Calculated properties

low-density amorphous InGaZnO₄ (5.24 g/cm³), Ga atom (neighbours O at 1.83, 1.83, 1.86 and 1.88 Å; nearest metal Ga at 2.97 Å; 3.51 Å from the defect) at interstitial H (charge +1; as a hydroxyl; nearest metals In at 2.6 Å, Zn at 2.6 Å, Ga at 2.7 Å, In at 2.8 Å and Zn at 2.8 Å) by HSE06 on r2SCAN geometries (remark: such values missed their lab check; a learned potential made the glass) => quadrupole coupling C_Q of ⁷¹Ga 7.4 MHz, field-gradient asymmetry η 0.59